Calculated properties

formula & symmetry & case & functional & remark & magnetic moment [Bohr magnetons per atom] \\
\hline
PtRhCo$_{8}$ & P4/m & 1/1 SL & SOGGA & - & 1.45 \\
TiCoNiAl$_{2}$ & Pm & 1/1 SL & PBEsol & - & 0.09 \\
Mn$_{4}$Fe$_{2}$AlGa & Pmmm & 2/2 SL & HSE06 & - & 2.34 \\
manganese disulphide & P$\bar{3}$m1 & - & LDA (VWN) & - & 0.95 \\
Hf$_{2}$Zr$_{2}$MnFe$_{3}$ & P4/mmm & 4/4 SL & PBEsol & - & 0.01 \\
MnCoSi & Pnma & - & HSE06 & - & 1.37 \\
Li2MnBr4 & Cmmm & - & HISS & - & 0.71 \\
ZrTiMn$_{2}$Co$_{2}$Ga$_{2}$ & P$\bar{4}$m2 & 1/1 SL & PBEsol & - & 0.24 \\
Gd$_{4}$BiSbO$_{4}$ & Pmmn & 2/2 SL & PBEsol & - & 2.78 \\
CoPt$_{3}$Al$_{2}$ & Cm & - & OFR2 & - & 0.20 \\
La$_{2}$MnRh$_{2}$ & Immm & - & PBEsol & - & 0.68 \\
Zr$_{4}$CoRh & P4/nmm & 2/2 SL & PBEsol & - & 0.07 \\
SnMoO$_{4}$ & I4$_{1}$md & - & BEEF-vdW & - & 0.33 \\
Am$_{2}$O$_{2}$BrCl & P2$_{1}$/m & 2/2 SL & PBEsol & - & 2.00 \\
Co$_{2}$Cu$_{2}$NiAg & Amm2 & 1/1 SL & r2SCAN & doubtful: it relaxed to a cell whose proportions differ from the given one's by over 8% & 0.72 \\
CsTmO$_{2}$ & R$\bar{3}$m & - & r2SCAN & - & 0.50 \\